Q: What does GGA-PBE give for YScPd2 [Fm-3m]?
A: The mass density is 7.18 g/cm³, the energy relative to competing phases is 42 meV/atom, the cohesive energy per atom is 4.79 eV/atom and the electronic DOS g(E_F) is 0.66 per eV per atom.